Computed values

[optB88-vdW//rev-vdW-DF2] step from cyclo[C(C(C)(CH3))CCC(CH2)CHCH]* and O* (initial state) to cyclo[C(C(C)(CH3))CCC(CH)CHCH]* and OH* (final state) on the Ru(0001) facet (remark: not checked against measurements): reaction energy for separately adsorbed reactants and products = 1.16 eV
[r2SCAN] (010) monoclinic HfO2 surface (P2_1/c), baddeleyite structure, axes a < b < c, β = 100°, 15.5 Å slab, relaxed in the 1×1 cell, cut between atomic planes 0.08 Å apart, with O outermost on both sides, for the O atom 1.83 Å below the outermost atom (remark: may depend on the slab's thickness; the slab may have begun to change phase, so it may depend on the thickness): outward displacement from the ideal bulk position = 0.79 Å, in-plane shift Δr_∥ from the bulk lattice site = 0.88 Å, q_Bader = -1.37 e, shortest oxygen-hafnium distance = 2.127 Å
[LAK on r²SCAN geometries] amorphous InGaZnO4 (cooled at 270 K/ps), Zn atom (bonded to 4 O; 3.62 Å from the defect) at an O vacancy holding one H (charge +1; as H on metal; the missing O was bonded to 1 In, 1 Ga and 2 Zn; nearest metals Ga at 1.9 Å, In at 2.2 Å, Zn at 2.3 Å, Zn at 2.5 Å and Zn at 3.6 Å) (remark: such values missed their lab check; a learned potential made the glass; includes a lasting rearrangement of the glass): ⁶⁷Zn C_Q = 19.9 MHz
[rev-vdW-DF2//r²SCAN+rVV10] initially bare Cu(111), after adsorbing 13.7 O per nm², removal of one surface atom as CuO(g), 0.66 nm² cell (remark: not checked against measurements; a rebuilt layer, which a real surface needn't reach; an upper bound; r2SCAN+rVV10's magnetism here may be an artefact): lowest-energy removal cost among the sites examined, any ligands taken off the surface = 4.94 eV
[r2SCAN] cubic Si (Fd-3m), in shear on (001) along [100], other stresses relaxed: shear-induced dilatation at 1.4% shear strain = 0.0 %, shear-induced dilatation at 3.5% shear strain = 0.0 %, shear-induced dilatation at 7% shear strain = 0.0 %, shear-induced dilatation at 10.5% shear strain = -0.1 %, shear-induced dilatation at 14% shear strain = -0.3 %, shear-induced dilatation at 17.5% shear strain = -0.8 %
[r²SCAN on r²SCAN+rVV10 geometries] adsorbate-free Ir(111), C atom (bonded to 3 H and C) of intact adsorbed Pt(MeCp)Me3, coverage 0.98 per nm²: ground-state partial charge on C from Bader analysis = 0.06 e, Q_Bader of C (final state, incl. core-hole charge) = -1.13 e, core-hole-induced increase in the adsorbate's Bader electron count (overestimates CT) = 0.61
[HSE06 on r²SCAN+rVV10 geometries] Sc in place of Al paired with O in place of N at the 180° domain wall on (11-20) in wurtzite AlN, the armchair inversion boundary, charge +1, defect at (0.333, 0.667, 0) and (0.333, 0.667, -0.5) of the non-polar parent's cell, one defect per 107 Å² of wall, wall moving held flat (remark: not checked against measurements; uncorrected for its images' field, which can attract the wall): domain-wall step barrier through the defect, easier direction = 1.678 eV, activation energy for the domain wall to step through the defect (harder direction) = 1.829 eV, maximum cumulative energy rise as the domain wall passes the defect, easier direction = 2.159 eV, maximum cumulative energy rise as the domain wall passes the defect, harder direction = 2.397 eV
[ωB97X-D3(BJ)] gaseous TaF4(OH)⁺, doublet, cation of: tetrafluoro(hydroxo)tantalum: Hirshfeld charge of the tantalum atom = 1.20 e, lowest Hirshfeld partial charge on any F atom = -0.13 e, highest Hirshfeld charge on any F atom = -0.11 e, q_Hirshfeld(OH) = 0.29 e, Hirshfeld N_α − N_β for the Ta atom = 0.01, minimum Hirshfeld spin population on any F atom = 0.00
[RPBE] cubic RuSi (Pm-3m), V_Ru-V_Si divacancy (remark: the same calculation in r2SCAN missed its lab check on diffusion in compounds): effective defect formation energy in the stoichiometric compound at 300 °C = 1.50 eV
[r²SCAN+rVV10] bare TiN(100), reaction MoCl5 → MoCl4* + Cl* at a full inhibitor layer of pyrrole (bound by pyrrole → C4H4N* + ½ H2; 3.9 per nm²), less one molecule per cell,, 1.78 nm² cell (remark: not checked against measurements; from a constrained structure, not a true saddle; the inhibitors move aside, over an unknown barrier): energy of the transition state with respect to the separated reactants = -3.05 eV, increase in TS energy caused by the inhibitor, relative to the uninhibited surface, each at its best site = 2.58 eV
[transition-state theory on r²SCAN+rVV10] non-crystalline Si3N4 with 4.3 surface NH2 and 4.3 surface NH per square nanometer, H2 adsorbed on a full inhibitor layer of acetic acid (bound by AcOH + NH2* → C2H3O2* + NH3; 4.3 per nm²), 1.16 nm² cell (remark: this method missed its lab check on layers' densities and losses; one patch of a glass that a learned potential made; the slab has a lower form): activation energy for molecular desorption from the Arrhenius equation at 250 °C = 0.00 eV, log₁₀ of the Arrhenius prefactor for desorption of the intact molecule, in s⁻¹, at 250 °C = 12.6, log10(k_des/s⁻¹) for molecular desorption at 150 °C = 12.6, log10(k_des/s⁻¹) for molecular desorption at 250 °C = 12.6, log10(k_des/s⁻¹) for molecular desorption at 350 °C = 12.6, log10(k_des/s⁻¹) for molecular desorption at 450 °C = 12.6
[r²SCAN+rVV10] hydroxylated α-Al2O3(0001) (15.3 bridging OH/nm²), surface O atom (bonded to H and 2 Al, and to Ga of the adsorbate; donating an H bond to O; 0.2 Å above the adsorbate-free surface's top heavy atom) beside the adsorbed product of the step O-H* + GaEt3 → O-GaEt2* + C2H6, coverage 0.73 per nm² (remark: the product may have lower forms): O–H bond length = 0.97 Å, length of the shortest oxygen–aluminum bond = 1.89 Å, longest O–Al bond length = 2.07 Å, interatomic distance of the O-Ga bond (substrate to adsorbate) = 2.11 Å, hydrogen-bond distance from the donated H to the O acceptor = 1.95 Å